DFT results

We ran r2SCAN ΔSCF on HSE06 geometries on an O atom (bonded to 2 Si at 1.60 to 1.67 Å with an angle of 140°; 3.3 Å from the defect's centre; 0.4 Å into the amorphous SiO2 from the interface) at a Si dangling bond (backed by three Si, a centre of the Pb family) (charge -1; 0.6 Å into the Si0.75Ge0.25 from the interface) in a stack of SiO2 on (110)-oriented Si0.75Ge0.25 strained to match the silicon lattice (remark: atoms' shifts narrowly missed their lab check; one small model of the interface) and found that its core-level O 1s binding-energy shift (relative to the mean line inside the amorphous SiO2 without the defect) is -1.53 eV.
We ran DD-PBE0 on HSE06 geometries on a substitutional rhenium impurity at the silicon site in 4H-silicon carbide in #186 (4H polytype, charge 0, spin 1/2, on the hexagonal site of Si, about Cs symmetry, nucleus: Re with 4 C at 2.00 to 2.01 Å, part of the defect and with the most spin) (remark: a mean over unlike nuclei or directions) and found that its net spin on the atom (in its Voronoi cell) is 0.712 electrons.
When a Zn atom (bonded to 4 O; 3.17 Å from the defect) at an O vacancy holding two H (charge 0; as two H on metals; the missing O was bonded to 1 In and 3 Zn; nearest metals Zn at 1.8 Å, In at 1.9 Å, Zn at 2.0 Å, Zn at 3.2 Å and Zn at 3.2 Å) in low-density amorphous InGaZnO4 (4.75 g/cm³) is calculated with r2SCAN (remark: such values missed their lab check; a learned potential made the glass; includes a lasting rearrangement of the glass), the quadrupole coupling C_Q of ⁶⁷Zn is -7.6 MHz and the field-gradient asymmetry η is 0.80.
We ran r2SCAN on a Ga atom (bonded to 4 O; 3.74 Å from the defect) at interstitial H (charge -1; as a hydroxyl; nearest metals In at 2.5 Å, In at 2.5 Å, In at 2.6 Å, In at 2.8 Å and In at 3.2 Å) in indium gallium oxide (amorphous, 3 In per 1 Ga) (remark: such values missed their lab check; a learned potential made the glass; metals trap two of the electrons, and in HSE06 such forms are almost never as stable as charge +1; includes a lasting rearrangement of the glass) and found that its quadrupole coupling C_Q of ⁷¹Ga is -17.2 MHz and its field-gradient asymmetry η is 0.43.
When the dissociation of adsorbed cyclopentadienylaluminium dichloride into adsorbed AlCl2 and adsorbed cyclopentadienyl on the (110) surface of Al/Ru-terminated RuAl is calculated with RPBE//rev-vdW-DF2, the energy of the transition state relative to the gas-phase reactant is -1.17 eV.
When the surface reaction cyclo[CCCH2CHCHCHCHCH]ad → cyclo[CCCH2CCHCHCHCH]ad + Had on Al/Cu-terminated θ-CuAl2(101) is calculated with RPBE//rev-vdW-DF2 (remark: not checked against measurements), the reaction energy (each species adsorbed separately) is 0.87 eV.
When the seventh intermediate in the aqueous cleavage of the Si-N bond of Si(NH2)3-N(SiH3)2 (a cluster model of silicon nitride) by HF with H3PO4 (3 further explicit waters, etchant at 1 mol/L, its parts already together, associative path; at this point: adduct) is calculated with B3LYP-D4/C-PCM, the Si-N distance (bond to the leaving group) is 1.739 Å, the Si-O distance (new bond) is 1.630 Å and the angle between the new bond and the bond to the leaving group is 120 degrees.
When the precursor complex in the gas-phase ligand metathesis of WBr5 with SiH(CH3)3 giving WHBr4 and SiBr(CH3)3 (doublet spin state) is calculated with PBE0-D3(BJ)//ωB97X-D3(BJ) (remark: not checked against measurements; strong spin-orbit coupling is left out), the enthalpy at 298 K relative to the separated reactants is -55.0 kJ/mol.